First-principles data

formula & symmetry & case & functional & remark & result \\
\hline
SnHg5Se4Te2 & Pmm2 & - & DFT-PBEsol & - & ρ 9.275 g/cm³; average nearest-neighbor distance 2.866 Å; a-axis length 3.698 Å; b-axis lattice constant 11.88 Å; c 6.897 Å; mean distance d_avg of the 6 nearest atoms from the Hg site 2.947 Å \\
Sn3Si3C8 & R3m & 3 GPa & DFT-PBEsol & - & V/N 12 A^3/atom \\
VSe2 & P63mc & - & vdW-DF2 & doubtful: so small a gap may close between the k-points & calculated E_gap 0.1 eV \\
AgAlO2 & P63/mmc & +6.75% shear strain between [0001] and [11-20] & DFT-PBEsol & - & effective mass of electrons 0.49 m_0 \\
BiTlLiK & R3m & - & PBEsol+D3(BJ) & doubtful: it relaxed to a cell whose proportions differ from the given one's by over 8% & E_f -0.3 eV/atom \\
AlGaIn4N3As3 & Cm & 5 GPa & DFT (r2SCAN) & - & longest N–X distance (X = first-shell neighbor) 2.311 Å; relative change in volume ΔV/V0 -5.035 % \\
GdNbO4 & C2/c & - & PBEsol+U+SOC & - & magnetic moment 1.2 Bohr magnetons per atom \\
WK4O5 & I4 & - & HSE06+BSE & - & lowest direct exciton binding energy 1.612 eV; lowest bright exciton energy 3.696 eV; index of refraction at 589 nm (excitons included) 1.825 \\